Calculated properties

Formula, System, Theory, Remark, Free energy of adsorption with harmonic vibrational contributions at 200 °C and 10 Pa [eV], Free energy of adsorption with harmonic vibrational contributions at 300 °C and 10 Pa [eV], Free energy of adsorption with harmonic vibrational contributions at 400 °C and 10 Pa [eV]
AlF3 adsorbed on Al-terminated D023-ZrAl3(110), -, optB88-vdW//rev-vdW-DF2, the same calculation in rev-vdW-DF2 missed its lab check on binding energies, -1.04, -0.79, -0.54
C2H4 surface species on a NiAl(100) slab with aluminum termination, -, rev-vdW-DF2, this method missed its lab check on binding energies, -0.61, -0.37, -0.13
CH3CHNCH3 surface species on a Ni2Al3(10-11) slab with aluminum termination, -, r2SCAN+rVV10//rev-vdW-DF2, the same calculation in rev-vdW-DF2 missed its lab check on binding energies, -1.03, -0.74, -0.46
Rh(acac)(cod) adsorbed on Rh(100), "acac: acetylacetonate, cod: 1,5-cyclooctadiene", rev-vdW-DF2, "this method missed its lab check on binding energies; some starts fell apart, so it may be short-lived", -1.81, -1.48, -1.17